Computed values

We ran GGA-PBEsol on Fe2Hf in Fd-3m, cubic and found that its lowest optical phonon at the zone centre (negative if imaginary) is 148.8 cm⁻¹.
We ran PET-MAD-S 1.6 (machine-learned potential) on Nb3HfN4 in R-3m, rhombohedral and found that its formation energy is -1.34 eV per atom.
We ran GGA-PBEsol on V2NbTa3N6 in P321, trigonal ((0001) in-plane biaxial strain of -0.8%) and found that its strain normal to the (0001) plane is 0.388 %.
When Ti2PbSrO6 in P4mm, tetragonal (P = 7.5 GPa) is calculated with GGA-PBE, the volume is 12.0 Å³ per atom.
When AlGaAsSb in R3m, rhombohedral is calculated with PBE+D4, the lowest optical phonon at the zone centre (negative if imaginary) is 58.24 cm⁻¹.
We ran Buckingham (force field) on anatase TiO2 in I41/amd (-1% uniaxial strain along [110]) and found that its energy relative to the unstrained cell is 0.571 meV/atom and its uniaxial stress, positive in tension is -1.606 GPa.
We ran r²SCAN on Ti2TaN3 in R32, rhombohedral and found that its density of states within about 0.2 eV of the Fermi level is 0.749 states/eV per atom.
When Cu3AgCo4 in I4/mmm, tetragonal (+0.8% [001] uniaxial strain) is calculated with SevenNet-l3i5 (machine-learned potential), the energy relative to the unstrained cell is 0.322 meV/atom and the uniaxial stress, positive in tension is 1.063 GPa.
When Zn2CdMgO4 in P3m1, trigonal is calculated with GGA-PBE, the lattice constant a is 3.363 Å, the lattice constant c is 10.96 Å, the density is 5.127 g/cm³ and the mean distance to the nearest neighbour is 2.017 Å.
When BiIn7Au4 in Amm2, orthorhombic is calculated with GGA-PBE, the theoretical band gap is 0.00 eV.
In the lab, Ge (cubic, Fd-3m) shows a density of 5.323 g/cm³ (298 K). When beta-tin Ge is calculated with GGA-PBEsol, the density is 6.570 g/cm³, the mean distance to the nearest neighbour is 2.654 Å, the lattice constant a is 5.119 Å, the lattice constant c is 2.802 Å and the mean distance from the Ge site to its 6 nearest neighbours is 2.703 Å.
We ran GGA-PBEsol on Ge3Sn3N8 in P-6 and found that its theoretical smallest direct gap is 0.751 eV.